With PBEsol on r2SCAN geometries, we obtain for sodium substituting for tantalum (Na_{Ta}) in tetragonal TiTaN2 [#141] (ordered phase of the alloy) (remark: not checked against measurements) a solution energy (against bulk Na and bulk Ta) of 1.13 eV.

Calculations on the (000-1) face of 4H-SiC with one H on each top C atom, after adsorbing 6.1 O atoms per nm² (surface unit cell of 0.98 nm²) with r2SCAN+rVV10 (remark: a rebuilt layer, which a real surface needn't reach; from a provisional projection; on the hexagonally stacked one of this polytype's two terraces; this coverage is unstable against its neighbours, or a lower structure was missed) yield a mean ICOHP of the intact back bonds to C before the modification (lifted surface Si bonded to 3 O of the added atoms) of -7.27 eV and a mean ICOHP of the intact back bonds to C after the modification (lifted surface Si bonded to 3 O of the added atoms) of -7.90 eV.